Calculated properties

Q: What does transition-state theory on r²SCAN+rVV10 give for the etch step (*O)2SiF2 + HF(g) → (*O)SiF3 + *OH (HF breaking the Si-O back bond, with a neighbouring group of the surface as the proton's relay; once the site has reacted with 1 HF) on α-quartz SiO2(10-10) with 7.6 vicinal silanols per nm² (1.31 nm² cell) (remark: this method missed its lab check on barriers)?
A: The log10 of the rate of crossing the barrier in s⁻¹ (from the gas at 1 Torr, per free site, 250 °C) is -3.1, the log10 of the rate of crossing the barrier in s⁻¹ (from the gas at 1 Torr, per free site, 600 °C) is -1.1, the log10 of the rate constant of crossing the barrier in s⁻¹ (from the adsorbed state, 25 °C) is -8.5, the log10 of the rate constant of crossing the barrier in s⁻¹ (from the adsorbed state, 250 °C) is 0.2 and the log10 of the rate constant of crossing the barrier in s⁻¹ (from the adsorbed state, 600 °C) is 4.8.

Q: What does transition-state theory on HSE06-D3(BJ)//r²SCAN+rVV10 give for the reaction Ga(CH3)3(g) → Ga(CH3)2* + CH3* (dissociative adsorption; Ga(CH3)2 goes to the As atom and CH3 to the In atom) at a threefold atom at the trench's edge and the dimer atom that it bears (bare In and bare As) on clean InAs(001) beta2(2x4) (2.96 nm² slab cell) (remark: r2SCAN+rVV10 missed its lab check on barriers)?
A: The log10 of the rate of crossing the barrier in s⁻¹ (from the gas at 1 Torr, per free site, 700 °C) is 4.0.

Q: What does transition-state theory on r²SCAN+rVV10 give for the etch step (*Ge)(*GeH)Ge(OH)2 + HF(g) → (*Ge)GeF(OH)2 + *GeH2 (HF breaking the Ge-Ge chain bond; once the site has reacted with 1 H2O) on H/Ge(110) at a coverage of one H on every top-layer Ge atom (periodic slab with a lateral area of 1.36 nm²) (remark: this method missed its lab check on barriers; a higher saddle may lie on the way)?
A: The log10 of the rate of crossing the barrier in s⁻¹ (from the gas at 1 Torr, per free site, 25 °C) is -14.5, the log10 of the rate of crossing the barrier in s⁻¹ (from the gas at 1 Torr, per free site, 250 °C) is -7.1, the log10 of the rate of crossing the barrier in s⁻¹ (from the gas at 1 Torr, per free site, 600 °C) is -3.0, the log10 of the rate constant of crossing the barrier in s⁻¹ (from the adsorbed state, 25 °C) is -14.4, the log10 of the rate constant of crossing the barrier in s⁻¹ (from the adsorbed state, 250 °C) is -2.8 and the log10 of the rate constant of crossing the barrier in s⁻¹ (from the adsorbed state, 600 °C) is 3.4.

Task: estimate the transition-state theory on RPBE//r²SCAN+rVV10 result for the ligand transfer F* + SiHCl(CH3)2 → Cl* + SiHF(CH3)2, which hands Cl to a top Si atom (originally bonded to 3 N and 1 F) on β-Si3N4(0001) with 6.0 F and 6.0 NH per nm² (1.50 nm² cell) (remark: r2SCAN+rVV10 missed its lab check on barriers).
Answer: log10 of the rate of crossing the barrier in s⁻¹ (from the gas at 1 Torr, per free site, 150 °C) -35.7, log10 of the rate of crossing the barrier in s⁻¹ (from the gas at 1 Torr, per free site, 250 °C) -28.8 and log10 of the rate of crossing the barrier in s⁻¹ (from the gas at 1 Torr, per free site, 350 °C) -24.2

Task: estimate the transition-state theory on rev-vdW-DF2//r²SCAN+rVV10 result for the etch step (*Si)2(*SiH)SiF + HF(g) → (*Si)(*SiH)SiF2 + *SiH (HF breaking the Si-Si back bond; doped with P; P in place of a subsurface Si, two bonds from the site) on Si(100)-(2×1), with one H on each dimer atom (1.18 nm² cell) (remark: r2SCAN+rVV10 missed its lab check on barriers; a state is metallic, and so sensitive to the k-mesh; for very heavy doping, and the dopant's effect is uncertain by about 0.1 eV).
Answer: log10 of the rate of crossing the barrier in s⁻¹ (from the gas at 1 Torr, per free site, 25 °C) -14.4, log10 of the rate of crossing the barrier in s⁻¹ (from the gas at 1 Torr, per free site, 250 °C) -6.8, log10 of the rate of crossing the barrier in s⁻¹ (from the gas at 1 Torr, per free site, 600 °C) -2.7, log10 of the rate constant of crossing the barrier in s⁻¹ (from the adsorbed state, 25 °C) -10.3, log10 of the rate constant of crossing the barrier in s⁻¹ (from the adsorbed state, 250 °C) -0.5 and log10 of the rate constant of crossing the barrier in s⁻¹ (from the adsorbed state, 600 °C) 4.8

Q: What does transition-state theory on RPBE//r²SCAN+rVV10 give for the reaction SiH4(g) + H* → SiH3* + H2(g) (exchange with a surface group; the molecule's Si atom gives one of its own H atoms to the leaving group, and takes the surface's) at a surface Si atom on H-covered 4H-SiC(0001) (0.98 nm² cell) (remark: not checked against measurements)?
A: The log10 of the rate of crossing the barrier in s⁻¹ (from the gas at 1 Torr, per free site, 1100 °C) is -2.0, the log10 of the rate of crossing the barrier in s⁻¹ (from the gas at 1 Torr, per free site, 1350 °C) is -0.6 and the log10 of the rate of crossing the barrier in s⁻¹ (from the gas at 1 Torr, per free site, 1600 °C) is 0.5.